First-principles data

PBEsol run on rutile VO2 (P42/mnm), at 3 GPa finished: density of states within about 0.2 eV of the Fermi energy = 0.508 states/eV per atom, spin polarization P close to the Fermi level = 89.13 %, maximum site-projected spin moment = 0.911 μB
MACE-MPA-0 (machine-learned potential) run on titanium orthosilicate (C2, no. 5) finished: heat of formation = -3.05 eV atom⁻¹
CHGNet 0.3.0 (machine-learned potential) run on Fe2AsO5 (Imma, no. 74) finished: atomic volume = 12.8 Å³ per atom
PBEsol run on YBiIn2O6 (P-3m1, no. 164), +3% biaxial strain parallel to (0001) finished: atomic volume = 14.9 Å³ per atom
PBE run on MgCd5S3Se3 (P3m1, no. 156), -0.5% biaxial strain parallel to (0001) finished: εzz (z normal to the (0001) plane) = 0.425 %
PBEsol run on In4O4SSe (Pmmm, no. 47), +2% biaxial strain parallel to (001) finished: cell parameter a = 3.675 Å, unit-cell edge length b = 4.182 Å, cell length c = 11.58 Å, crystallographic density Dx = 5.918 g/cm3, mean nearest-neighbour (NN) spacing = 2.284 Å, min. In–1NN distance = 2.188 Å
revPBE+D3(BJ) run on InAlO3 (R32, no. 155), +0.5% biaxial strain parallel to (0001) (remark: doubtful) finished: directional harmonic mean hole mass ⟨1/mh*⟩⁻¹ = 1.847 m0
HSE06 run on ordered K1.5Na0.5TeO3 (P-3, no. 147) finished: calculated bandgap energy = 4.80 eV
r²SCAN run on Ni3Cu3Al2 (R-3m) finished: calculated bandgap energy = 0.00 eV
PBE run on gallium sesquioxide (R-3, no. 148) finished: modulus of rigidity (Hill average) = 78.31 GPa, Young's modulus (Voigt–Reuss–Hill average) = 202.0 GPa, elastic constant C11 = 338.0 GPa, elastic constant C12 = 138.1 GPa, elastic constant C13 = 73.41 GPa; vs expt.: Ga2O3 (β, C2/m): shear modulus = 88 GPa (298 K, Voigt average of measured single-crystal stiffnesses), Young's modulus = 261 GPa (single crystal, nanomechanical resonators)
PBE run on L21 ScPd2In finished: Debye temperature ΘD from the average sound velocity = 269.8 K
PBEsol run on Bi2ScAlO6 (P4/mmm, no. 123) finished: atomic volume = 11.8 Å³ per atom
PBE run on ZrTa2VN4 (Cmmm, no. 65), pressurized to 3 GPa finished: cell parameter a = 6.170 Å, unit-cell edge length b = 8.745 Å, cell length c = 3.115 Å, crystallographic density Dx = 11.07 g/cm3, mean nearest-neighbour (NN) spacing = 2.155 Å
PBEsol run on Al2PBi (R-3m, no. 166) finished: crystallographic density Dx = 5.960 g/cm3, mean nearest-neighbour (NN) spacing = 2.644 Å, cell parameter a = 3.690 Å, cell length c = 20.84 Å, ⟨dNN⟩ (Bi site, 6-fold coordination) = 3.005 Å
PBEsol run on Nb3VC2N2 (Cm, no. 8), ε_[001] = -1%, uniaxial finished: cell parameter a = 7.563 Å, unit-cell edge length b = 2.947 Å, cell length c = 7.506 Å, crystallographic density Dx = 7.613 g/cm3, mean nearest-neighbour (NN) spacing = 2.138 Å, min. C–1NN distance = 2.106 Å
PBE run on rhombohedral lanthanum iron oxide (R-3c, no. 167), pressurized to 6 GPa finished: calculated lowest direct bandgap = 0.697 eV
PBE run on BaSi2 (P4132), on the lattice of SrSi2 finished: mean nearest-neighbour (NN) spacing = 2.690 Å, ⟨dNN⟩ (Ba site, 8-fold coordination) = 3.306 Å
r²SCAN run on NaGe5 (P-421m), +2% uniaxial strain along [110] finished: average lateral strain = -0.246 %
PBE run on Sc4GaN5 (C2/m), +2% biaxial strain in the (100) plane finished: atomic volume = 11.5 Å³ per atom
PET-OMat-S (machine-learned potential) run on Y4Sb2Te3 (P-43m), at 4 GPa finished: atomic volume = 36.5 Å³ per atom
MACE-MPA-0 (machine-learned potential) run on Sc5AlN6 (C2/m, no. 12) (remark: without LO-TO splitting) finished: top zone-centre optical mode = 648 1/cm
PBE run on InGaNSb (Pmm2, no. 25) finished: bulk modulus = 63 GPa
PBE run on RuCoNi (I4mm, no. 107) finished: crystallographic density Dx = 10.20 g/cm3, mean nearest-neighbour (NN) spacing = 2.516 Å, cell parameter a = 2.583 Å, cell length c = 10.67 Å, ⟨dNN⟩ (Ru site, 12-fold coordination) = 2.574 Å
PBEsol run on In7Sn (P-6m2, no. 187) finished: atomic volume = 25.6 Å³ per atom